First-principles data

formula	space group	system	functional	remark	net μ_spin per cell [μB]	largest local magnetic moment (spin contribution) [μB]
tetragonal ordered Ba₀.₅Sr₀.₅O	P4/mmm, #123	yttrium dopant on a barium site, 1 in every 8 substituted	GGA-PBE	doubtful: the moment doesn't fit the electron count, so bands are partly filled on this k-mesh	0.778	0.038